{"formula": "fluorinated monoclinic HfO2(-111), with 18.3 F per nm²", "case": "one impact of a neutral 50 eV Ar atom, incident at 75° from the normal, on a line that passes 0.66 Å from F 1.8 Å above the top and 1.29 Å from F 1.0 Å above the top, slab at 0 K", "xc": "r²SCAN molecular dynamics", "remark": "not checked against measurements; one trajectory, not a mean", "number of ruptured slab bonds left unhealed between the remaining atoms after relaxation": 1, "number of bonds formed in the slab between the remaining atoms after relaxation": 3}
{"formula": "hydroxylated (110) face of rutile SnO₂ with 4.7 terminal OH and 4.7 bridging OH per nm²", "case": "reaction O-H* + TiCl4 → O-TiCl3* + HCl (first ligand exchange), 1.29 nm² cell", "xc": "transition-state theory on rev-vdW-DF2//r²SCAN+rVV10", "remark": "r2SCAN+rVV10 missed its lab check on barriers; sensitive to the slab's thickness; the saddle may be that of another motion", "log10 of the rate constant in s⁻¹ from an intermediate at 300 °C": 8.5, "log10 of the rate constant in s⁻¹ from an intermediate at 400 °C": 9.4}
{"formula": "hydroxylated (101) face of α-cristobalite SiO₂ with 4.9 OH nm⁻² present as single silanols", "case": "band of the O-H stretch of weakly hydrogen-bonded OH bonded to Si (the lower in wavenumber of 2 such; one mode per cell) at the reacting site before the step O-HfCl3* + glycol → O-HfCl2(OCH2CH2OH)* + HCl (earlier: HfCl4 binds at O-H and loses Cl as HCl), 1.6 nm² cell", "xc": "PBEsol", "remark": "not checked against measurements; rough, from few k-points", "sum of the two in-plane components of the infrared intensity per cell [km/mol]": 520}
{"formula": "N vacancy plus O close to the interface between Al₂O₃ and the (0001) face of Al₀.₂₅Ga₀.₇₅N", "case": "1.5 Å into the Al0.25Ga0.75N from interface 1, the Ga face, (0001), of Al0.25Ga0.75N against Al2O3", "xc": "HSE06", "remark": "one site in one model; shallow levels aren't counted", "stable charge state across the Al₀.₂₅Ga₀.₇₅N band gap [e]": 1}
{"formula": "added oxygen atom in amorphous W₅₀Si₂₀N₃₀", "case": "mean over cells", "xc": "r²SCAN on a learned potential's geometries", "remark": "an unconverged hop may be higher; a learned potential made the glass", "mean jump length a along the easiest percolation path [Å]": 1.5}
{"formula": "monoclinic ZrO2", "sg": "P21/c", "case": "Ir on Zr's site, net spin 0 μB at charge -1 and 1 μB at charge -2", "xc": "r2SCAN", "remark": "a lower electronic state was found; one charge is never the lowest (negative U); one vibration describes it poorly; such values missed their lab check", "Huang–Rhys factor S for relaxation in charge state -1 from the geometry of charge state -2": 110, "1D effective phonon energy ħΩ, charge -1, -1/-2 CCD [meV]": 25, "1D effective phonon energy ħΩ, charge -2, -1/-2 CCD [meV]": 17}
{"formula": "ruthenium (Ru)", "sg": "P6₃/mmc", "case": "cleavage fracture on a (0001) plane decorated with Mo_Ru substitutional defects, 3.95 Mo per nm² or 1 per 4 primitive cells of the plane, neutral cell, cut between atomic planes 2.13 Å apart, with Mo on the relaxed surface after cleaving", "xc": "r2SCAN", "workfunction (of the face with Mo) [eV]": 4.97}
{"formula": "isolated Sb adatom at the A-type step (square microfacet) of Pd(111)", "xc": "transition-state theory on PBEsol", "remark": "the same calculation in r2SCAN+rVV10 missed its lab check on barriers; the prefactor is assumed, and may be tenfold off; only a scale, as the barrier is under 3 kT", "exchange-mediated step-descent rate per path, 400 °C [s⁻¹]": 1.1e+11}
{"formula": "dangling bond of N3≡Ga• type near the SiO₂ interface with both polar faces of GaN", "case": "0.7 Å into the GaN from interface 1, the Ga face, (0001), of GaN against SiO2, total charge 0, reaction: Ga-H → bare Ga + H on a nearby anion", "xc": "HSE06 + transition-state theory with a kT/h prefactor", "remark": "one path at one site in one model; more than one step, with one saddle converged; not checked against measurements", "log10 of the forward rate constant (s⁻¹) from the ZPE-corrected barrier at 125 °C": -18.1, "log10 of the forward rate constant (s⁻¹) from the ZPE-corrected barrier at 400 °C": -5.2, "log10 of the backward rate constant in s⁻¹, including ZPE correction, at 125 °C": 7.0, "log10 of the backward rate constant in s⁻¹, including ZPE correction, at 400 °C": 9.7}
{"formula": "aqueous cleavage of the Si-O bond of Si-OH at a bridgehead of the cage Si(OSiH2O)3SiH (a cluster model of SiO2) by water", "case": "3 further explicit waters, in pure water, an alternative to the lowest path found, associative path", "xc": "PBE0-D3(BJ)/SMD//B3LYP-D4", "remark": "this method missed its lab check", "Δ‡G at 25 °C (greatest increase from the reactants or any preceding local minimum) [kJ/mol]": 81.5}
{"formula": "wurtzite gallium nitride", "sg": "P6₃mc", "case": "V_N–Al_Ga, net spin 0 μB at charge +3 and 1 μB at charge +2", "xc": "HISS", "remark": "one charge is never the lowest (negative U); the pair isn't bound at some charges; such values missed their lab check", "vertical emission energy for recombination of a conduction band electron with the defect in charge state +3 [eV]": 1.92, "vertical absorption energy for exciting an electron from the defect at charge +2 to the conduction band [eV]": 3.99, "vertical emission energy for radiative capture of a hole by the defect in charge state +2 [eV]": 0.06, "vertical optical ionization energy, hole to the valence band, initial charge state +3 [eV]": 2.14}
{"formula": "hexagonal lanthanum oxide", "case": "Ge_La–F_O, charge +1, spin 1/2, on the O site with 6 La at a mean 2.73 Å, about Cs symmetry, nucleus: Ge with 4 O at 1.88 to 1.93 Å, part of the defect and with the most spin", "xc": "HSE06", "remark": "this charge is never the stable one; the isotropic part lacks core polarization", "principal HFCC A(⁷³Ge), smallest in magnitude [MHz]": -679, "⁷³Ge hyperfine principal value A_2 (ordered by magnitude) [MHz]": -679, "principal component of A(⁷³Ge) with the largest absolute value [MHz]": -717}